Simulation summary

| compound | space group | theory | remark | heat of formation [eV per atom] |
|---|---|---|---|---|
| cubic Sr2AlNbO6 | Fm-3m, No. 225 | vdW-DF2 | - | -3.41 |
| TiTa2CN2 | P3m1 | PET-OMat-S (machine-learned potential) | - | -0.96 |
| monoclinic AgCuGa2Te3S | Cm, No. 8 | PET-MAD-S 1.6+D3(BJ) (machine-learned potential) | - | -0.38 |
| cubic Ta2CrCo | Fm-3m, No. 225 | MACE-MPA-0 (machine-learned potential) | - | -0.09 |
| tetragonal Au2AgZn | P4/mmm, No. 123 | r²SCAN-L | - | -0.14 |
| tetragonal HfNi2Cu | I-4m2, No. 119 | r²SCAN | - | -0.35 |
| orthorhombic LuPd | Cmcm, No. 63 | HSE | - | -1.07 |
| tetragonal Ni4BP | P4/mmm, No. 123 | HSE | doubtful: it includes the strain energy of another functional's geometry | -0.31 |
| monoclinic Pb4SSe2Te | C2/m, No. 12 | PET-OMAD-S (machine-learned potential) | - | -0.48 |
| cubic Ba2ScTiO6 | Fm-3m, No. 225 | GGA-PBEsol | - | -3.12 |
| rhombohedral In3Al2N4Sb | R3m, No. 160 | r²SCAN | - | -0.43 |
| orthorhombic Ru4Al3Si | Pmmm, No. 47 | GGA-PBEsol | - | -0.70 |
| trigonal NiPTe | P3m1, No. 156 | HSE | doubtful: it includes the strain energy of another functional's geometry | -0.09 |
| GaAlBSb3 | C2221 | GGA-PBEsol | - | 0.12 |
| hexagonal Hf2ZnN | P6_3/mmc, No. 194 | revTPSS | doubtful: it includes the strain energy of another functional's geometry | -1.01 |
| monoclinic Hf2Pt2S2Te5Se | Cm, No. 8 | r²SCAN | - | -0.74 |
| Pb2Sn2SeS2Te | Pmmm | HSE | - | -0.40 |
| K2LiScI6 | I4/m | r²SCAN | - | -1.66 |
| orthorhombic Ti2VSn | Ama2, No. 40 | OFR2 | doubtful: it includes the strain energy of another functional's geometry | -0.21 |
| CsRbLi2Se2 | P4mm | GGA-PBEsol | - | -1.20 |
| orthorhombic Al2BP3 | Imm2, No. 44 | HSE | - | -0.48 |
| NiGa2Al6 | P-62m | GGA-PBEsol | - | -0.19 |
| cubic TiCu2 | Fd-3m, No. 227 | LDA | doubtful: it includes the strain energy of another functional's geometry | 0.00 |
| hexagonal WMoCrC3 | P-6, No. 174 | HSE | - | 0.10 |
| GeSn3 | Cmme | SOGGA | - | 0.12 |
| orthorhombic Ir3Ru | Imm2, No. 44 | SevenNet-0 (machine-learned potential) | - | -0.02 |
| cubic LiPd2Sn | Fm-3m, No. 225 | HSE | - | -0.80 |
| cubic NbOsAs | F-43m, No. 216 | GGA-PBEsol | - | -0.30 |
| MgAu2Al | Cm | vdW-DF3-opt1 | doubtful: it includes the strain energy of another functional's geometry | -0.48 |
| trigonal LaZrCo2Ge2 | P-3m1, No. 164 | GGA-PBEsol | - | -0.70 |
| rhombohedral Ba2GeI6 | R-3m, No. 166 | optPBE-vdW | - | -1.59 |
| tetragonal CoAgNi4Ga2 | I4/mmm, No. 139 | r²SCAN+rVV10 | - | -0.11 |